Ti2HfCN2 (I4/mmm), B substituting for C, 1 in 5 by vdW-DF-cx (remark: doubtful: it includes the strain energy of another functional's geometry) -> substitution energy 1.15 eV
Au3CuNi2Sn2 (Amm2), Co substituting for Cu, 1 in 4 by DFT-PBEsol -> substitution energy 0.60 eV
trigonal Mo1 Pb2 (P3₂12, no. 153), P dopant on a Pb site, 1-in-18 replacement by DFT-PBE (remark: doubtful: it includes the strain energy of another functional's geometry) -> substitution energy -1.18 eV
monoclinic magnesium metasilicate (MgSiO₃) (C2/m, no. 12), Ga dopant on a Mg site, 1-in-6 replacement by DFT-PBE -> substitution energy 4.22 eV
hexagonal Cd1 Cl1 H1 O1 (P6₃mc, no. 186), Ag dopant on a Cd site, 1-in-8 replacement by DFT-PBEsol -> substitution energy 2.74 eV
TiNbS4 (Cmmm), N substituting for S (next to 2 Nb and 1 Ti), 1 in 16 by DFT-PBEsol -> substitution energy 0.91 eV
tetragonal Ba2 O6 Sn1 Ti1 (P4mm, no. 99), Cl dopant on an O site (next to 2 Sn), 1-in-24 replacement by DFT-PBE -> substitution energy 3.97 eV
B2 ZrRu, W dopant on a Zr site, 1-in-16 replacement by DFT-PBE (remark: doubtful) -> substitution energy 2.09 eV